Simulation summary

- ZrCu2Ga in Fm-3m, -0.75% uniaxial strain along [111]: SevenNet-0 (machine-learned potential) (remark: without LO-TO splitting) highest-frequency Γ mode without LO–TO splitting 175 1/cm
- tetragonal Al2Pt5Gd in No. 139: HSEsol (remark: without LO-TO splitting) highest-frequency Γ mode without LO–TO splitting 360 1/cm
- rhombohedral Al2C3N6 in No. 167: SevenNet-l3i5 (machine-learned potential) elastic stiffness constant C44 35.76 GPa, ν (Hill average) 0.299, longitudinal sound velocity v_l (polycrystalline) 8.531 km/s, v_t (polycrystal) 4.567 km/s, Θ_D (elastic) 683.2 K
- trigonal SnInS3 in No. 162, lattice parameters set to InGeS3 values: BEEF-vdW calculated energy band gap 0.6 eV
- trigonal YBa2S3 in No. 164: OFR2 calculated energy band gap 0.0 eV
- YCu6Sb in P4/mmm: GGA-PBEsol heat of formation 0.1 eV/atom
- trigonal ZnMg5Te6 in No. 162, uniaxially strained by +2% along [0001]: HSE06 hybrid DFT average volume per atom 26 Å3/atom
- rhombohedral Mg4N2BrI in No. 166: r2SCAN meta-GGA average volume per atom 16 Å3/atom
- tetragonal Zn2SnCdTe4 in No. 82, uniaxially strained by -1.5% along [001]: GGA-PBEsol calculated direct band gap 1.302 eV
- HfTi3C2N2 in Pmmm: r2SCAN meta-GGA bulk resistivity at room temperature 22 μΩ cm
- cubic CaRbCl3: optB88-vdW softest optical mode frequency at q = 0 (negative if unstable) 47.98 1/cm
- tetragonal InAlCu2Se4 in No. 82: r2SCAN meta-GGA calculated energy band gap 0.7 eV